crystal; system; method; remark; adsorption energy (negative if bound) [eV]
clean AlAs(110); reaction GaCH3(g) → GaCH3* (adsorption of a growth species), 1.36 nm² cell; RPBE//r2SCAN+rVV10; not checked against measurements; -1.22